Calculated properties

cubic SiAs4Se8 (1 0 0) (space group F-43m) was studied in r2SCAN (remark: on (100), next to Se), where its energy of H2's fragments side by side in r2SCAN equals 1.58 eV.

Within r2SCAN, tetragonal Zn2Mg6Ba (1 1 2) (space group P4/mmm) (remark: on (112), next to Ba, Mg and Zn) is found to have an energy of H2's fragments side by side in r2SCAN of -0.54 eV.

trigonal Ga2Ti6O (20-21) (space group P-3m1) was studied in r2SCAN (remark: on (20−21), next to Ga and Ti), where its energy of H2's fragments side by side in r2SCAN equals -1.68 eV.

cubic Ru3ZrC (1 0 0) (space group Pm-3m) was studied in r2SCAN (remark: on the Ru2C side of (100), next to Ru and Zr), where its energy of H2's fragments side by side in r2SCAN equals -0.77 eV.

Within r2SCAN, tetragonal NbSr2O4 (1 0 1) (space group I4/mmm) (remark: on (101), next to Nb and Sr) is found to have an energy of H2's fragments side by side in r2SCAN of -2.59 eV.

Within r2SCAN, orthorhombic Th3CoTe2 (0 1 0) (space group Cmcm) (remark: on the Th side of (010), next to Co) is found to have an energy of H2's fragments side by side in r2SCAN of -1.66 eV.

Within r2SCAN, cubic PdBaGe (1 1 1) (space group P2_13) (remark: on the first side of (111), next to Ge and Pd) is found to have an energy of H2's fragments side by side in r2SCAN of -0.81 eV.

Within r2SCAN, the (103) surface of ZrMoMn (space group Imma) (remark: on (103), next to Mn, Mo and Zr) is found to have an energy of H2's fragments side by side in r2SCAN of -1.14 eV.

Within r2SCAN, cubic Ba12Si3O5 (1 0 0) (space group Ia-3d) (remark: on the first side of (100), next to Ba and Si) is found to have an energy of H2's fragments side by side in r2SCAN of -1.30 eV.